Crystal  Symmetry  Theory  Formation energy from the elements [eV per atom]  experiment
Pt2GaI7  I41  r2SCAN+D4  -0.3  -
orthorhombic silver selenide  -  r2SCAN  -0.1  formation enthalpy = -37.67 kJ/mol, or -0.1301 eV/atom